DFT results

The reaction RuCp2 → Ru(C5H5)* + C5H5* (dissociative adsorption) on Pt(111), with a quarter layer of O in fcc hollows (2×2) (1.07 nm² cell) was studied in rev-vdW-DF2//r2SCAN+rVV10 (remark: not checked against measurements; its electronic state is in doubt), where its adsorption energy before reaction, E(adsorbed) − E(separated) equals -0.71 eV, its reaction energy from separated reactants to product equals -0.51 eV and its reaction energy at the most stable site found, from separated reactants to product equals -1.53 eV.

The reaction Si3H8(g) + H* → Si2H5* + SiH4(g) (exchange with a surface group; the molecule's Si atom gives one of its own H atoms to the leaving group, and takes the surface's) at a surface Ge atom next to Ge on H/Si(001)-(2×1) (2.36 nm² cell) was studied in HSE06-D3(BJ)//r2SCAN+rVV10 (remark: not checked against measurements), where its adsorption energy before reaction, E(adsorbed) − E(separated) equals -0.67 eV, its energy of the separated products relative to the separated reactants equals -0.66 eV, its reaction energy excluding product desorption (separated reactants to adsorbed products) equals -0.95 eV and its E_des of the gaseous product equals 0.29 eV.

The ligand transfer O* + SiF4 → O-SiF3* + F*, which hands F to a top Hf atom (originally bonded to 5 O) on bare a-HfO2 slab (1.19 nm² cell) was studied in r2SCAN+rVV10 (remark: not checked against measurements; a ligand has nearly transferred in the adsorbed state; one patch of a glass that a learned potential made), where its E_ads of the reactant prior to reaction (more negative = stronger binding) equals -2.43 eV.

The etch step (*O)3SiF + H2O(g) → (*O)2SiF(OH) + *OH (H2O breaking the Si-O back bond) on amorphous SiO2 surface with 4.1 OH nm⁻² (at a site where one Si atom starts bonded to F at 1.58, O at 1.60, O at 1.61, O at 1.64 Å, 1.45 nm² cell) was studied in r2SCAN+rVV10 (remark: not checked against measurements; one patch of a glass that a learned potential made; one site of one small amorphous model; the reference surface relaxed to a lower form; the surface is metastable, as it has a lower form), where its E_ads of the reactant prior to reaction (more negative = stronger binding) equals -0.70 eV, its reaction energy relative to the separated reactants equals -1.38 eV and its reaction energy from the separated reactants to the product, at the best site found equals -1.43 eV.

The reaction SiH4(g) → SiH3* + H* (dissociative adsorption; SiH3 goes to the As atom and H to the Ga atom) at two top atoms that surface each other across a trough (bare Ga and bare As) on adsorbate-free GaAs(110) (1.35 nm² cell) was studied in RPBE//r2SCAN+rVV10 (remark: not checked against measurements), where its adsorption energy before reaction, E(adsorbed) − E(separated) equals 0.15 eV and its reaction energy from separated reactants to product equals 0.37 eV.

Within HSE06-D3(BJ)//r2SCAN+rVV10 with a ωB97M-V cluster correction, the reaction O-H* + AlMe3 → O-AlMe2* + CH4 (first ligand exchange) on Si(100)-2×1 saturated with coadsorbed OH and H (one pair per dimer, all OH on one side of the row) (1.18 nm² cell) (remark: not checked against measurements) is found to have an E(pre-reaction complex) − E(surface) − E(gas-phase reactant) of -1.33 eV, a reaction energy with reactants and products at infinite separation of -2.44 eV, an energy change on going from infinitely separated reactants to surface-bound products, before any desorb of -2.61 eV and a desorption energy E_des of the gaseous product of 0.17 eV.

The reaction N-H* + Ta(NMe2)5 → N-Ta(NMe2)4* + HNMe2 (first ligand exchange) on (0001) surface of β-Si3N4 covered by 6.0 NH2 and 6.0 NH per nm² (1.50 nm² cell) was studied in ωB97M-V//r2SCAN+rVV10 (remark: not checked against measurements), where its adsorption energy before reaction, E(adsorbed) − E(separated) equals -0.80 eV, its energy of the separated products relative to the separated reactants equals -0.32 eV and its reaction energy excluding product desorption (separated reactants to adsorbed products) equals 0.16 eV.

The etch step Cl2(g) → Cl (on 1 O) + Cl (on 1 Ti) (Cl2 breaking its Cl-Cl bond) on clean (101) surface of anatase TiO2 (1.16 nm² cell) was studied in RPBE//r2SCAN+rVV10 (remark: not checked against measurements), where its E_ads of the reactant prior to reaction (more negative = stronger binding) equals 0.14 eV and its reaction energy relative to the separated reactants equals 0.69 eV.

The etch step *Sr + *OH + HF(g) → *Sr-F + H2O(g) (HF turning OH into H2O, with its F going to Sr; once the site has reacted with 1 HF) on bare tetragonal SrTiO3(001), SrO-ended (1.21 nm² cell) was studied in rev-vdW-DF2//r2SCAN+rVV10 (remark: not checked against measurements), where its E_ads of the reactant prior to reaction (more negative = stronger binding) equals -1.12 eV, its ΔE (separated reactants → separated products) equals -0.42 eV, its E(adsorbed products) − E(separated reactants) equals -1.35 eV and its desorption energy (E_des) of the gas-phase product equals 0.94 eV.

The etch step (*Ge)2(*GeH)GeF + HF(g) → (*Ge)(*GeH)GeF2 + *GeH (HF breaking the Ge-Ge back bond) on Ge(100)(2×1) with two H atoms per dimer (one on each Ge) (1.28 nm² cell) was studied in rev-vdW-DF2//r2SCAN+rVV10 (remark: not checked against measurements), where its E_ads = E(surface + reactant) − E(surface) − E(reactant) equals -0.51 eV and its product energy relative to the separated reactants equals 0.10 eV.

The ligand transfer F* + AlCl(CH3)2 → Cl* + AlF(CH3)2, which hands Cl to a top Al atom (originally bonded to 3 O and 3 F; already with 1 Cl in place of as many F) on surface-fluorinated α-Al2O3(0001), 15.3 F nm⁻² (1.37 nm² cell) was studied in rev-vdW-DF2//r2SCAN+rVV10 (remark: not checked against measurements), where its E_ads of the reactant prior to reaction (more negative = stronger binding) equals -0.35 eV and its reaction energy with the surface in its lowest-energy configuration found, separated reactants to separated products equals 1.03 eV.